Simulation summary

Within HSE06, $\mathrm{Ga_{Si}}$-$\mathrm{Ti_{Si}}$ in 4H-SiC (4H polytype, charge 0, spin 1/2, on the hexagonal site of Si and the quasi-cubic site of Si, about Cs symmetry, nucleus: Si with 4 C at 1.85 to 1.90 Å, 1.85 Å from the atom with the most spin, mean of 2 alike) (remark: probably depends on the cell's size; the isotropic part lacks core polarization) is found to have a Fermi-contact hyperfine coupling a for silicon-29 of 13.7 MHz and a ²⁹Si anisotropic HFCC A$_{aniso}$ (A∥ = A$_{iso}$ + 2A_aniso) of -0.20 MHz.